formula, system, theory, remark, result
"hydroxylated α-Al2O3(0001), with 15.3 bridging OH per nm²", "surface Al atom (bonded to 5 O; 1.4 Å below the adsorbate-free surface's top heavy atom; one of 2 alike) beside reacted MoCl5 (turned into Cl5HMoO (with OH from the slab, with no bond to the surface)), coverage 0.73 per nm²", HSE06 ΔSCF on r2SCAN+rVV10 geometries, "its lab check passed, but had no case like this; its calibration, in a metal, may not carry over; other products may be lower", "Al 2p3/2 binding energy (referenced to the vacuum level of the adsorbate-free surface, calibrated to one measured line) 77.87 eV"
bare Al(111) slab, "surface Al atom (bonded to 9 Al, and to F of the adsorbate; 0.2 Å above the adsorbate-free surface's top heavy atom) beside reacted ClF3 (split into Cl (on Al) and 3 × F (on Al)), adsorbed at an areal density of 0.91/nm²", r2SCAN ΔSCF on r2SCAN+rVV10 geometries, "its lab check passed, but had no case like this; other products may be lower", "Al 2p3/2 BE (vs. E_F, one-point calibration to experiment) 73.24 eV; Al 2p3/2 relative binding energy (substrate line set to zero) 0.59 eV; Al 2p3/2 BE shift from the substrate line (initial-state part only) 0.48 eV; screening component of the substrate-referenced aluminum 2p3/2 binding-energy shift 0.11 eV"
"fluorinated monoclinic HfO2(-111), with 18.3 F per nm²", "Al atom (bonded to 2 C, and to F of the surface) of intact adsorbed AlEt3, coverage 0.76 per nm²", PBEsol ΔSCF on r2SCAN+rVV10 geometries, "its lab check passed, but had no case like this; the surface is metastable, as it has a lower form; partly dissociated, with a bond stretched by over 18%; its calibration, in a metal, may not carry over; a bond of the surface opens", "Al 2p3/2 binding energy (referenced to the vacuum level of the adsorbate-free surface, calibrated to one measured line) 79.96 eV"
(0001) surface of AlN with three fluorine atoms for every four outermost aluminum atoms, "surface Al atom (bonded to 3 N, and to C of the adsorbate; 1.6 Å below the adsorbate-free surface's top heavy atom) beside reacted GaMe3 (split into C2H6Ga (on Al and F) and CH3 (on Al)), adsorbed at an areal density of 1.00/nm²", PBEsol ΔSCF on r2SCAN+rVV10 geometries, "its lab check passed, but had no case like this; the slab has an unscreened polarization field; the slab's own field lowers the top's lines by roughly 0.55 eV against the substrate's; its calibration, in a metal, may not carry over; other products may be lower", "Al 2p3/2 binding energy (referenced to the vacuum level of the adsorbate-free surface, calibrated to one measured line) 79.01 eV"
bare NiAl (110) substrate, "surface Al atom (bonded to 6 Ni and 2 Al, and to N of the adsorbate; 0.2 Å above the adsorbate-free surface's top heavy atom) beside intact adsorbed EtNH2, adsorbed at an areal density of 1.08/nm²", r2SCAN ΔSCF on r2SCAN+rVV10 geometries, "its lab check passed, but had no case like this; its calibration, in a metal, may not carry over", "Al 2p3/2 BE (vs. E_F, one-point calibration to experiment) 72.74 eV"
β-Si₃N₄(10-10) surface with 4.5 NH₂ and 4.5 NH groups per nm², "Al atom (bonded to 2 C and Cl, and to N of the surface) of intact adsorbed AlMe2Cl, adsorbed at an areal density of 0.76/nm²", PBEsol ΔSCF on r2SCAN+rVV10 geometries, "its lab check passed, but had no case like this; its calibration, in a metal, may not carry over", "Al 2p3/2 binding energy (referenced to the vacuum level of the adsorbate-free surface, calibrated to one measured line) 77.50 eV"
(0001)-oriented 4H-SiC with a single OH attached to every outermost silicon atom, "Al atom (bonded to 3 C, and to O of the surface) of intact adsorbed AlMe3, adsorbed at an areal density of 1.02/nm²", PBEsol ΔSCF on r2SCAN+rVV10 geometries, "its lab check passed, but had no case like this; an idealized termination; its calibration, in a metal, may not carry over", "Al 2p3/2 binding energy (referenced to the vacuum level of the adsorbate-free surface, calibrated to one measured line) 77.11 eV"
a-Ta₂O₅ (4.7 OH/nm²), "Al atom (in AlCl; bonded to Cl, and to 3 O of the surface) of the adsorbed product of the step O-H* + O-AlMeCl* → (O)2AlCl* + CH4 (earlier: AlMe2Cl monomer binds at O-H and loses Me as CH4), adsorbed at an areal density of 0.79/nm²", r2SCAN ΔSCF on r2SCAN+rVV10 geometries, "its lab check passed, but had no case like this; one small patch, and a learned potential made the glass; the surface is metastable, as it has a lower form; its calibration, in a metal, may not carry over; the product may have lower forms", "Al 2p3/2 binding energy (referenced to the vacuum level of the adsorbate-free surface, calibrated to one measured line) 79.26 eV"
OH-terminated α-cristobalite SiO₂(101) bearing 4.9 single Si–OH groups per square nanometer, "Al atom (in C2H6AlO; bonded to O and C, and to 2 O of the surface) of the adsorbed product of the step O-AlMe2* + N2O → O-AlMe(OMe)* + N2 (earlier: AlMe3 monomer binds at O-H and loses Me as CH4), adsorbed at an areal density of 0.61/nm²", PBEsol ΔSCF on r2SCAN+rVV10 geometries, "its lab check passed, but had no case like this; its calibration, in a metal, may not carry over; the product may have lower forms", "Al 2p3/2 binding energy (referenced to the vacuum level of the adsorbate-free surface, calibrated to one measured line) 79.41 eV"
bare TiN (100) substrate, "Al atom (in C4H10Al; bonded to 2 C, and to N and Ti of the surface) of the adsorbed product of the step AlEt3 → AlEt2* + Et*, adsorbed at an areal density of 0.86/nm²", PBEsol ΔSCF on r2SCAN+rVV10 geometries, "its lab check passed, but had no case like this; its calibration, in a metal, may not carry over; the product may have lower forms", "Al 2p3/2 BE (vs. E_F, one-point calibration to experiment) 72.48 eV"